Computed values

Crystal & Symmetry & Case & Functional & Remark & d(vac–Zn) for the 4 Zn atoms closest to the vacancy [Å] \\
\hline
zinc telluride & F-43m, cubic & V_Te, net charge +2 e & PBEsol & a lower structure may have been missed; this charge state may not be the stable one & 3.25 \\